DFT results

PBEsol gives MgHg5Se4Te2 (P3m1) (+2% biaxial strain in the (0001) plane) a lowest q = 0 optical phonon frequency ν_opt (minus sign if imaginary) of 15.21 cm-1. r2SCAN gives φ-AgIn2 (I4/mcm) (-1% biaxial strain in the (001) plane) a D_calc of 8.415 g/cm3 and an average distance from each atom to its closest neighbor of 2.927 angstrom. PBEsol+D3(BJ) predicts that CdCsP (P-6m2) has an average volume per atom of 29.9 Å^3/atom. SevenNet-0 (machine-learned potential) gives ZnMnGe (P4/nmm) (remark: not the ground state) an average volume per atom of 15.1 Å^3/atom. rVV10 gives PtHf2Se6 (P-3m1) a C44 of 13.04 GPa and a Poisson's ratio (Voigt–Reuss–Hill average) of 0.241. SCAN gives bismuth scandate (R3c) (remark: doubtful: it includes the strain energy of another functional's geometry) a ΔHf of -2.54 eV/atom. r2SCAN gives Tl2MgCaBr5Cl (P1) a maximum phonon frequency at Γ (simulation cell) of 266.1 cm-1 and an E_mix (ref. CaMgTl2Cl6 and CaMgTl2Br6, both R-3) of -1.433 meV per atom. PBEsol predicts that GaAgZr (F-43m) (remark: doubtful: the gap is so narrow that the bands may be crossed or inverted) has a calculated band gap of 0.02 eV. HSE06 gives InAl3P3As (P3m1) (on the lattice of InAl3P3Sb) (remark: without LO-TO splitting) a maximum zone-center phonon frequency (no LO-TO splitting) of 429 cm-1. MS0 predicts that Al3B2As5 (R3m) has an average volume per atom of 19.3 Å^3/atom. r2SCAN predicts that Ge2SnTe2S2 (Cm) has a ΔHf of -0.14 eV/atom. r2SCAN predicts that IrNaTe2 (P-3m1) has a ΔHf of -0.60 eV/atom. r2SCAN gives Zr2LuY3P6 (Amm2) an average nearest-neighbor distance around Lu (CN = 6) of 2.758 angstrom. HSE06 predicts that AlB2-type titanium diboride (P6/mmm) (remark: doubtful: it includes the strain energy of another functional's geometry) has a ΔHf of -1.16 eV/atom. As measured, TiB2 (P6/mmm) has a formation enthalpy of -323.84 kJ/mol (AlB2 type, 298 K). PBEsol predicts that CuAlSeS (Cc) has a hole effective mass mh* harmonically averaged over directions of 0.450 m0, a Voigt–Reuss–Hill shear modulus of 32.77 GPa, a VRH-averaged elastic modulus E of 86.72 GPa, a maximum phonon frequency at Γ (simulation cell) of 424.0 cm-1, an E_mix (ref. CuAlSe2 and CuAlS2, both I-42d) of 4.140 meV per atom and a Poisson's ratio (Voigt–Reuss–Hill average) of 0.323. MS-PBEl gives GaRuSr2 (R3m) (+1.5% biaxial strain parallel to (0001)) an average volume per atom of 34.2 Å^3/atom. HSE06 predicts that Cu3AgRh2 (P4/mmm) (remark: doubtful; without LO-TO splitting) has a maximum zone-center phonon frequency (no LO-TO splitting) of 228 cm-1. PBEsol predicts that manganese sulfide (Cmc2_1) has a total magnetic moment per atom of 0.00 Bohr magnetons per atom. LDA gives BiZnI (Cmcm) (under uniaxial strain of +1.6% in the [001] direction, other dimensions fixed) a lowest q = 0 optical phonon frequency ν_opt (minus sign if imaginary) of 13.12 cm-1. PET-MAD-S 1.6 (machine-learned potential) predicts that aluminum vanadate (Cmcm) has a lowest q = 0 optical phonon frequency ν_opt (minus sign if imaginary) of 181.2 cm-1. PBEsol gives Al2PtRu (P4/mmm) a N(E) within ~0.2 eV of EF of 0.173 states/eV per atom, a ⟨vF⟩ of 7.471 10⁵ m/s, a Voigt–Reuss–Hill shear modulus of 112.8 GPa, a VRH-averaged elastic modulus E of 288.5 GPa, a free-carrier plasma energy averaged over all directions of 4.831 eV and an unscreened plasma energy in the basal plane of 4.714 eV. RPA@r2SCAN predicts that InCdPSe (R3m) has a ΔHf of -0.50 eV/atom. r2SCAN predicts that Be3CdSeTe3 (R3m) (on the lattice of Be3ZnSeTe3) has a static relative permittivity of 9.2. LDA predicts that TaW5 (Cmmm) (remark: without LO-TO splitting) has a maximum zone-center phonon frequency (no LO-TO splitting) of 221 cm-1. r2SCAN+D3(BJ) predicts that AlAgGeSe2S2 (C2) (remark: doubtful: it includes the strain energy of another functional's geometry) has a ΔHf of -0.64 eV/atom. MACE-MPA-0 (machine-learned potential) predicts that CoAuAg2 (R3m) has an average volume per atom of 16.4 Å^3/atom. HSEsol+SOC gives Pb7Ge4Si (P3m1) (at the lattice parameters of Sn7Ge4Si) a calculated band gap of 0.00 eV. LDA+SOC gives Ni2Nb (Immm) (+3.6% biaxial strain parallel to (001)) a N(E) within ~0.2 eV of EF of 0.754 states/eV per atom and a ⟨vF⟩ of 3.434 10⁵ m/s. LDA predicts that HfTiCAs (P6_3mc) (at the lattice parameters of TiNbCAs) has a N(E) within ~0.2 eV of EF of 0.628 states/eV per atom. LDA gives YGe3 (Pm-3m) (remark: without LO-TO splitting) a maximum zone-center phonon frequency (no LO-TO splitting) of 206 cm-1. r2SCAN predicts that PtZnAu2 (I4/mmm) has a N(E) within ~0.4 eV of EF of 0.296 states/eV per atom and a maximum phonon frequency at Γ (simulation cell) of 171.9 cm-1. r2SCAN predicts that LaIrPt (P-6m2) has a N(E) within ~0.2 eV of EF of 0.340 states/eV per atom, a ⟨vF⟩ of 2.131 10⁵ m/s, a free-carrier plasma energy averaged over all directions of 1.509 eV, an unscreened plasma energy in the basal plane of 1.458 eV, an intraband plasma energy for polarisation parallel to the c axis of 1.606 eV and a mean ρ0 × λ over crystal directions of 73.80 10⁻¹⁶ Ω m².